Compound & Symmetry & System & Method & Remark & Result \\
\hline
a-InGaZnO$_4$ with OH coverage of 6.9 nm⁻² & - & Al atom (bonded to O and 2 C, and to O of the surface) of intact adsorbed AlMe2(OiPr), coverage 0.86 per nm² & r2SCAN ΔSCF on r2SCAN+rVV10 geometries & not checked against measurements; one small patch, and a learned potential made the glass; the surface is metastable, as it has a lower form; a bond of the surface opens & Al 2p3/2 binding energy shift vs. gaseous dimethylaluminum isopropoxide (reference Al bonded to O and 2 C) -1.76 eV; initial-state part of the Al 2p3/2 shift (relative to Al bonded to O and 2 C in gaseous AlMe2(OiPr)) -0.62 eV; final-state (screening) part of the Al 2p3/2 shift (relative to Al bonded to O and 2 C in gaseous AlMe2(OiPr)) -1.14 eV \\
Ge-H cleavage reaction between the HF$_2$⁻ anion and SiGe in aqueous media (cluster model: GeH(SiH$_3$)F-H) & - & 3 further explicit waters, etchant at 1 mol/L, associative path & LC-ωPBE-D3(BJ)/SMD//B3LYP-D4 & this method missed its lab check; ωB97M-V's barriers for Ge and SiGe are far above those from measured etch rates & Δ‡G at 25 °C (greatest increase from the reactants or any preceding local minimum) 126.5 kJ mol⁻¹; log10(k$_{Eyring}$/s⁻¹) per bond at 25 °C with 1 mol/L etchant -9.4 \\
β-Ga2O3 & C2/m & Hf on Ga's site, octahedral Ga site, charge +1, no free-carrier scattering, 1e20 defects/cm³ & r2SCAN + T-matrix and Boltzmann transport & this method missed its lab check on dopants that give free carriers; the defect's scattering is probably a little low; the longest shear waves are probably too slow & average rate of phonon scattering by defects at 1 THz from bond-stiffness changes alone 0.081 ns⁻¹ \\
In$_5$Bi$_3$ & I4/mcm, #140 & r2SCAN structure & r2SCAN+SOC + Boltzmann transport with a constant mean free path & the same calculation in r2SCAN missed its lab check; without dispersion, so weakly bound layers or chains may lie too far apart; may not be converged & Hall carrier density at 295 K from the absolute value of the average Hall coefficient 0.575 ×10²² cm⁻³; carrier Hall mobility normalised to a mean free path of 1 nm at 295 K 3.54 cm²/(V s) \\